Calculated properties

At the HSE06 hybrid DFT level, barium europium oxide (BaEu$_3$O$_4$) (Pm-3m) shows a largest on-site spin moment of 6.799 Bohr magnetons.
According to r2SCAN meta-GGA, thallium vanadium fluoride (Tl$_2$VF$_5$) (Cmcm) has a largest on-site spin moment of 1.860 Bohr magnetons.